Calculated properties

crystal, symmetry, method, result
Pa2ScB6C3, P6/mmm, r2SCAN, maximum ρλ over the transport axes 17.2 ×10⁻¹⁶ Ω m²; transport spin polarization 0.0 %
strontium palladium phosphide Sr2PdP2, C2/m, r2SCAN, maximum ρλ over the transport axes 270 ×10⁻¹⁶ Ω m²
La2Pt4CuSb3, P-4m2, r2SCAN, maximum ρλ over the transport axes 53.7 ×10⁻¹⁶ Ω m²
CrPd3 intermetallic, I4/mmm, r2SCAN, maximum ρλ over the transport axes 12.1 ×10⁻¹⁶ Ω m²
Y3Cu8Al3 intermetallic, Immm, r2SCAN, maximum ρλ over the transport axes 21.3 ×10⁻¹⁶ Ω m²
La2NiIr3Si4, P-4m2, r2SCAN, maximum ρλ over the transport axes 42.7 ×10⁻¹⁶ Ω m²
barium palladium silicide Ba4Pd4Si3, C2/c, r2SCAN, maximum ρλ over the transport axes 63.9 ×10⁻¹⁶ Ω m²
Pd2InGa intermetallic, P63/mmc, r2SCAN, maximum ρλ over the transport axes 25.6 ×10⁻¹⁶ Ω m²
Ca3Zn8 intermetallic, Immm, r2SCAN, maximum ρλ over the transport axes 16.2 ×10⁻¹⁶ Ω m²
yttrium gallium sulfide Y4GaS3, I4/mmm, r2SCAN, maximum ρλ over the transport axes 34.1 ×10⁻¹⁶ Ω m²
MgTi2FeIr2Al2, P-4m2, r2SCAN, maximum ρλ over the transport axes 27.3 ×10⁻¹⁶ Ω m²
La4Ni3Ga, Pmm2, r2SCAN, maximum ρλ over the transport axes 35.2 ×10⁻¹⁶ Ω m²
Ti4GaSiC2, P-6m2, r2SCAN, maximum ρλ over the transport axes 25.7 ×10⁻¹⁶ Ω m²
Mo3Fe intermetallic, Cmmm, r2SCAN, maximum ρλ over the transport axes 25.1 ×10⁻¹⁶ Ω m²
Fe5Co6Zn intermetallic, Immm, r2SCAN, maximum ρλ over the transport axes 16.1 ×10⁻¹⁶ Ω m²; transport spin polarization 100 %
Ag6SnBi intermetallic, Pmm2, r2SCAN, maximum ρλ over the transport axes 20.6 ×10⁻¹⁶ Ω m²
Co4Zn3 intermetallic, I4/mmm, r2SCAN, maximum ρλ over the transport axes 14.8 ×10⁻¹⁶ Ω m²; transport spin polarization 52 %
TbNiGa intermetallic, Pnma, r2SCAN, maximum ρλ over the transport axes 22.8 ×10⁻¹⁶ Ω m²
CaYAg2 intermetallic, P4/mmm, r2SCAN, maximum ρλ over the transport axes 10.8 ×10⁻¹⁶ Ω m²
Sr3Ca7Ag4 intermetallic, C2/m, r2SCAN, maximum ρλ over the transport axes 30.1 ×10⁻¹⁶ Ω m²
CaZrNi2 intermetallic, P4/mmm, r2SCAN, maximum ρλ over the transport axes 16.7 ×10⁻¹⁶ Ω m²
barium nickel tin antimonide BaNi2SnSb, P4/nmm, r2SCAN, maximum ρλ over the transport axes 26.6 ×10⁻¹⁶ Ω m²
Sc5Ga2Sn, I4/mcm, r2SCAN, maximum ρλ over the transport axes 35.6 ×10⁻¹⁶ Ω m²; transport spin polarization 12 %
ScMg2In4 intermetallic, Cmmm, r2SCAN, maximum ρλ over the transport axes 20.9 ×10⁻¹⁶ Ω m²